r2SCAN meta-GGA predicts that the point defect V_Co (q = 0) in rhombohedral CoIrF6 in R-3 (32-atom host supercell) has a DOS within ~0.4 eV of EF of 0.393 states/eV per atom, a spin polarization near the Fermi level of -94.08 %, a net spin magnetic moment per cell of 15 μB and a highest spin moment of any atom of 2.780 μB.

DFT (PBEsol) predicts that the point defect V_Au (q = 0) (site 2 of 2) in hexagonal Au6AgSn in P-6m2 (24-atom host supercell) (remark: doubtful) has a DOS within ~0.4 eV of EF of 0.290 states/eV per atom.

mBEEF gives the point defect Se_Te (next to 6 Te) in tetragonal PbTe3 in P4/nmm (substitution level 1/24) a DOS within ~0.4 eV of EF of 0.422 states/eV per atom.

AM05 predicts that a (110)-oriented surface of tetragonal Y2Sc3 in I4/mmm (film 7.1 angstroms in thickness) (remark: doubtful: it includes the strain energy of another functional's geometry) has a γ_surf of 1.23 J/m².

r2SCAN meta-GGA predicts that the point defect Cd_Co in hexagonal TiCoSi in P-62m (substitution level 1/9) has a lattice parameter a of 6.025 angstrom, a c-axis lattice parameter of 3.717 angstrom, a ⟨d⟩ from the doped site to its 12 NNs of 2.738 angstrom and a volumetric strain based on volume per atom of 3.243 %.

DFT (PBEsol) gives tetragonal Pd5Ni in P4/mmm a B0 of 204 GPa.

HSE06 hybrid DFT predicts that a neutral Sc vacancy (next to 1 Ga, 4 Ru, 6 Sc and 3 Sn) in Sc4Ru2GaSn in R-3m (32-atom cell) has a DOS within ~0.4 eV of EF of 0.432 states/eV per atom.

MS1 gives Sr2MgCu3As4 in P-4m2 a DOS within ~0.4 eV of EF of 0.158 states/eV per atom.

HISS gives the point defect Hg_Al (site 1 of 5) in tetragonal titanium trialuminide in I4/mmm (4.17% Hg doping) a DOS within ~0.4 eV of EF of 0.300 states/eV per atom.

HISS gives a neutral C vacancy (site 1 of 2) in Ti8C3N2 in C2/m (26-atom cell) a DOS within ~0.4 eV of EF of 0.443 states/eV per atom.

MS0 predicts that the point defect Ru_Ag in delafossite silver aluminium oxide in R-3m (substitution level 1/7) has a net spin magnetic moment per cell of 3 μB.

HISS predicts that monoclinic AuCuF6 in P21/c has a theoretical lowest direct bandgap of 0.734 eV.

r2SCAN meta-GGA predicts that the (110) surface of V3W2Al in P4/mmm (8.8 Å film) has an electron work function of 4.91 eV.

HSE06 hybrid DFT predicts that a neutral Co-on-Al antisite in Co2AlSi in Fm-3m (32-atom cell, from the pure elements) (remark: doubtful: it includes the strain energy of another functional's geometry) has a formation enthalpy of 1.18 eV.

OFR2 gives O substituting for B in FeNiB in Pnma (1 in 8) a DOS within ~0.4 eV of EF of 0.632 states/eV per atom, a spin polarization near the Fermi level of -42.88 %, a net spin magnetic moment per cell of 20.9 μB and a highest spin moment of any atom of 2.485 μB.

r2SCAN meta-GGA gives hexagonal Bi2Si3O9 in P63/m a formation enthalpy of -2.48 eV/atom.

vdW-DF-cx gives the (10-10) surface of Ca3Pd2In3Ge in P-62m (19.7 Å film) (remark: doubtful: it includes the strain energy of another functional's geometry) a γ_surf of 1.08 J/m².

PBEsol+DMFT predicts that the point defect V_O (q = 0) (site 1 of 3) in tetragonal Sr3Nb2O7 in I4/mmm (24-atom host supercell) has a long-time d-shell moment in the paramagnet (maximum over sites) of 0.683 μB and a maximum instantaneous local moment of a d shell of 1.649 μB.

r2SCAN meta-GGA predicts that monoclinic ordered NbAs0.5P0.5 in C2 (remark: doubtful: the k-points may have missed a band edge, or a crossing of bands) has a theoretical gap between the highest occupied and lowest unoccupied levels of 0.144 eV.

r2SCAN meta-GGA predicts that a neutral Sb-on-As antisite (next to 3 Ga and 1 In) in InGa3As3Sb in Pm (32-atom cell, from the pure elements) has a formation enthalpy of 0.36 eV.

r2SCAN meta-GGA gives tetragonal HfRuPtSi2 in I-4m2 a lattice parameter a of 3.945 angstrom, a c-axis lattice parameter of 9.878 angstrom, a density of 11.46 g/cm3, an avg. NN distance rNN of 2.464 angstrom and a separation of the closest pair of atoms of 2.273 angstrom.

AM05 predicts that P substituting for Pb in rock-salt PbSe in Fm-3m (1 in 16) (remark: doubtful: it includes the strain energy of another functional's geometry) has a substitution energy of 2.57 eV.

HSE06 hybrid DFT predicts that orthorhombic K2AgAuZrS4 in C222 has a theoretical bandgap energy of 2.45 eV.

DFT (PBEsol) gives Pd2Ni in C2/m a lattice parameter a of 10.20 angstrom, a lattice parameter b of 2.710 angstrom and a c-axis lattice parameter of 6.052 angstrom.

r2SCAN meta-GGA predicts that tetragonal ScCu4ZnAl2 in P4/mmm has a lattice parameter a of 4.205 angstrom and a c-axis lattice parameter of 6.248 angstrom.

PET-OMAD-S (machine-learned potential) gives rhombohedral ordered K0.5Na0.5CaBr3 in R3 a formation enthalpy of -2.00 eV/atom.

r2SCAN meta-GGA gives a (010)-oriented surface of monoclinic AgCdAlTe3 in Cm (film 4.4 angstroms in thickness) an ionization potential (IP) of 5.47 eV.

DFT (PBEsol) predicts that the point defect Se_S in monoclinic Ag3SF2 in C2/m (substitution level 1/5) has a lattice parameter a of 5.908 angstrom, a lattice parameter b of 11.37 angstrom, a c-axis lattice parameter of 3.455 angstrom, a ⟨d⟩ from the doped site to its 6 NNs of 2.565 angstrom and a volumetric strain based on volume per atom of 1.956 %.

r2SCAN meta-GGA predicts that monoclinic ordered Mo2As2.5P0.5 in Cm has an average bond length from P to its 4 closest atoms of 2.459 angstrom and an average bond length from As to its 4 closest atoms of 2.539 angstrom.

SG4 gives Se substituting for S (site 3 of 4) in HfZr2TaS8 in C2/m (1 in 16) a DOS within ~0.4 eV of EF of 0.290 states/eV per atom.

DFT (PBEsol) predicts that trigonal Hf2TaC2N in P3m1 has a B0 of 283 GPa.

r2SCAN meta-GGA predicts that orthorhombic Sc5Sb4Se in Immm has a lattice parameter a of 4.094 angstrom, a lattice parameter b of 5.814 angstrom, a c-axis lattice parameter of 20.55 angstrom, a density of 5.370 g/cm3, an avg. NN distance rNN of 2.882 angstrom and a separation of the closest pair of atoms of 2.839 angstrom.